| formula | space group | system | method | specific surface energy [J m⁻²] |
|---|---|---|---|---|
| Hf4NiRh | F-43m | (100) surface, no spin | DFT-r2SCAN | 2.15 |
| Er5Sc2Pd2Te2 | Imm2 | (010) surface | DFT-r2SCAN | 0.91 |